Formula  Symmetry  System  measured  Functional  Remark  Result
YLu  P-3m1, No. 164  superlattice, 4/4 stacking  -  LAK  -  near-Fermi-level density of states (DOS, window half-width ≈ 0.4 eV) 1.527 states/eV per atom
PtPdNiAl  Pmmm, No. 47  -  -  HSE06  -  total magnetic moment per atom 0.23 μ_B/atom
AlN  F-43m  -  AlN (P63mc): shear modulus = 130.8 GPa, Poisson's ratio = 0.238 (ceramic, hot pressed, 1% porosity); AlN (hexagonal, P63mc): Young's modulus = 350 GPa (ceramic)  r2SCAN  -  Hill-averaged shear modulus GH 133.1 GPa; Young's modulus (Voigt–Reuss–Hill average) 330.2 GPa; stiffness matrix element C11 309.7 GPa; stiffness matrix element C12 163.5 GPa; stiffness matrix element C44 198.6 GPa; Poisson's ratio (Voigt–Reuss–Hill average) 0.241
TaTiCo6  I4mm  1 + 1 superlattice  -  PBEsol  -  mean atomic volume 11.5 A^3/atom
rutile-type CaBr2  P42/mnm  -  -  r2SCAN  -  calculated band-gap energy 5.02 eV
MnCoPt2  P4/mmm, No. 123  -  -  PBEsol+DMFT  not the ground state  largest long-lived d-shell local moment in the paramagnetic state 3.664 μ_B; largest equal-time local magnetic moment of any d shell 3.822 μ_B
MgZn3Hg2TeSSe4  Cm, No. 8  superlattice, 2/2 stacking  -  HSE06  -  mass density 5.838 g/cc; mean nearest-neighbour distance 2.501 Å; a 21.75 Å; b-axis lattice constant 4.178 Å; cell parameter along the c axis 13.74 Å; lattice parameter β (conventional cell) 90.17 degrees
AlInB4  Pmmm, No. 47  superlattice, 1/1 stacking  -  r2SCAN  -  mean atomic volume 10.1 A^3/atom
MgZnSi  P42/mmc, No. 131  superlattice, 1/1 stacking  -  PET-OMat-S (machine-learned potential)  -  ΔHf 0.00 eV per atom
WRh2Co  Ama2, No. 40  -  -  rev-vdW-DF2  -  total magnetic moment per atom 0.17 μ_B/atom
HfTiIr2  P4/mmm, No. 123  superlattice, 1/1 stacking  -  RPA@r2SCAN  -  ΔHf -0.89 eV per atom
AlB2-type NbB2  -  -  Debye temperature = 701 K  BEEF-vdW  -  stiffness matrix element C33 433.2 GPa; stiffness matrix element C44 222.1 GPa; Poisson's ratio (Voigt–Reuss–Hill average) 0.209; polycrystalline longitudinal sound velocity 9.092 km/s; isotropic aggregate VS 5.513 km/s; Debye temperature from elastic constants 863.4 K
Ti2Cu5Ni5  Pmma  2 + 2 superlattice  -  r2SCAN  -  near-Fermi-level density of states (DOS, window half-width ≈ 0.4 eV) 0.553 states/eV per atom
YbNiPtAs2  P4/mmm, No. 123  superlattice, 2/2 stacking  -  HSEsol  -  calculated band-gap energy 0.00 eV
WFe3  Cmcm, No. 63  -  -  EAM (force field)  -  mean atomic volume 12.5 A^3/atom
BaSrMg2Co2Ga4  P4/mmm, No. 123  superlattice, 2/2 stacking  -  HISS  -  near-Fermi-level density of states (DOS, window half-width ≈ 0.4 eV) 0.462 states/eV per atom